DFT results

bare (0001) face of ruthenium, TiCl4 adsorbed on a full inhibitor layer of butanethiol (bound by BuSH → C4H9S* + ½ H2; 5.7 per nm²), slab cell with a surface area of 1.57 nm²; optB88-vdW//r²SCAN+rVV10 (remark: not checked against measurements); E_ads of the molecule (negative = bound) -0.77 eV
Cl on O's site in a stack of amorphous SiO2 between Mo(110) electrodes with 1.8 more O per nm², 2.0 Å from the electrode's outer plane at interface 1, at a site bonded to 2 Mo + 1 Si, 8.9×10¹³ per cm²; LAK (remark: one site in one model; the defect moves or rebonds away from this site; includes another atom's leaving its site); Bader electron transfer from the defect to the electrode -0.75; Bader effective charge of the Cl atom (negative = electrons gained) -0.64 e
loss of one H atom from adsorbed H₂O to the N/Ti-terminated TiN(100) surface, leaving OH* and H*; rev-vdW-DF2; transition-state O–H bond length for the bond being broken 1.31 Å; magnitude of the TS imaginary frequency with the slab atoms held fixed 1033 cm^-1; q_Bader(ads) at the TS -0.15 e; zero-point vibrational energy correction to the forward reaction barrier -0.13 eV
excess Cu atom in non-crystalline Ta₃N₅, charge q = +2, average of all cells; r2SCAN (remark: not checked against measurements; a learned potential made the glass; charge or spin leaves the guest in some cells); effective migration barrier over 10 Å, measured from the lowest site 2.09 eV
O vacancy with 2 added H atoms near the amorphous HfO₂/amorphous InGaZn₄O₇ interface, a-InGaZn₄O₇ side of interface 1, d = 6.7 Å; HISS (remark: one site in one model; a lower structure may be missing; the passivant doesn't stay bonded at the defect; includes a wider rearrangement of the stack; not checked against measurements); E_reaction (passivation, H₂ reservoir) at EF = E_midgap of amorphous InGaZn₄O₇, negative for exothermic -2.52 eV
the aqueous cleavage of the Si-N bond of Si(OH)-NH at a corner of the cage Si4(NH)6, whose other corners bear H (a cluster model of silicon nitride) by acid hydrolysis with H3O⁺, 3 further explicit waters, etchant at 1 mol/L, associative path; B3LYP-D4/C-PCM (remark: this method missed its lab check; ωB97M-V's Si-N barriers are far below those from measured etch rates); free energy rise between the two structures that determine the ωB97M-V barrier (25 °C) 26.4 kJ/mol
AuCl⁻ formation through loss of neutral N₂ in DEA to gaseous AuCl(N₂); r²SCAN-D4//ωB97X-D3(BJ) (remark: not checked against measurements); 0 K thermochemical threshold energy -0.79 eV
SiHF₂* → SiHF* + F* on the Si-terminated tetragonal MoSi₂(112) surface; RPBE//rev-vdW-DF2 (remark: not checked against measurements); ΔEr (each adsorbed species calculated separately) -0.02 eV
rearrangement of adsorbed Ta(NH₃)Cl₃ to adsorbed Ta(HCl)(NH₂)Cl₂ on the N-terminated (101̄1) surface of ε-TaN; RPBE//rev-vdW-DF2; Ea from the adsorbed reactant 2.23 eV
Si0.5Ge0.5(100)-(2×1), with one H on each dimer atom, after adsorbing 3.3 O per nm², removal of one surface atom as GeO(g), 1.23 nm² cell; rev-vdW-DF2//r²SCAN+rVV10 (remark: not checked against measurements; a rebuilt layer, which a real surface needn't reach; an upper bound; one random arrangement of the alloy); E_rem, lowest value among the sites found, any ligands sourced from the surface 4.27 eV
gaseous tetrakis(dimethylamido)tin (Sn(NMe2)4), N atom (bonded to 2 C and Sn; one of 4 alike), free molecule; r²SCAN ΔSCF on r²SCAN+rVV10 geometries; N 1s core ionization energy (vacuum-level reference, calibrated using one measured peak) 403.38 eV; N 1s binding energy shift relative to N bonded to 3 H in gas-phase NH₃ -2.14 eV; initial-state N 1s chemical shift referenced to N bonded to 3 H atoms in the free NH₃ molecule 0.13 eV; final-state contribution to the N 1s core-level shift relative to N bonded to 3 H in gas-phase NH₃ -2.27 eV
reaction of the H₂PO₄⁻ anion with Ga(OH)₂(H₂O)–OGa(OH)₂(H₂O) (model compound for Ga₂O₃) that cleaves the Ga–O linkage in water, 3 extra explicit H2O, [etchant] = 1 M, incoming ligand coordinates to the metal first; PBE0-D3(BJ)/SMD//B3LYP-D4 (remark: this method missed its lab check; includes the metal's uptake of water; the metal may hold too few waters; forms with a further bridge, which can be much lower, were left out); G_rel of the reactant complex (RC) at 25 °C, with the infinitely separated reactants set to zero -30.2 kJ/mol; Gibbs free energy of the first transition state (Ga-O bond formation) relative to the separated reactants at 25 °C -0.6 kJ/mol; Gibbs free energy of the intermediate (bond intact, new non-water ligand on the metal) relative to the separated reactants at 25 °C -45.0 kJ/mol; ΔG of TS2 vs. separated reactants (Ga–O cleavage, 25 °C) -20.0 kJ/mol; ΔGPC relative to isolated reactants (T = 25 °C) -27.1 kJ/mol